Calculated properties

## SiC2N4 [Pn-3m], Ni substituting for C, 1 in 16
HSE06 hybrid DFT results
energy of substitution: 4.46 eV

## cubic Fe3Ge [Pm-3m, No. 221], substitutional Cd on the Fe site (CdFe), substituted fraction x = 1/24
MS-B86bl results
remark: doubtful: it includes the strain energy of another functional's geometry
energy of substitution: 2.34 eV

## monoclinic MgCd2Zn3Te6 [Pm, No. 6], substitutional Ga on the Zn site (GaZn) (site 3 of 3), substituted fraction x = 1/12
r2SCAN meta-GGA results
energy of substitution: 1.10 eV

## tetragonal MgCu2SiTe4 [I-42m, No. 121], substitutional Ge on the Si site (GeSi), substituted fraction x = 1/4
HSE06 hybrid DFT results
remark: doubtful: it includes the strain energy of another functional's geometry
energy of substitution: 0.08 eV